formula  symmetry  functional  result
monoclinic Ta2PtS6  C2/m  r2SCAN+rVV10  bare conduction-electron plasma energy Ep 1.83 eV; smallest principal Drude plasma energy ħω_p 0.19 eV; lowest plasmon energy 22.12 eV; solar absorptivity of the opaque material 67 %; VLT (10 nm film) 51 %; bandwidth of hyperbolic dispersion 0.18 eV
monoclinic Li3Cr2HfS6  C2/m  r²SCAN  size of the spin moment per chromium atom with spin-orbit interaction included 3.07 μB
RaCmCl5  C2/c  r2SCAN+rVV10 shifted to the HSE06 gap  principal refractive index at 589 nm (axis inclined 42° to c) 1.85; RI at 589 nm (vibration direction 45° from a) 1.88; index of refraction for b-polarized light (589 nm) 1.89
Li5Tl2  R-3m  r²SCAN  real permittivity ε′ at 633 nm -8.2; dielectric loss factor ε″ at 633 nm wavelength 7.3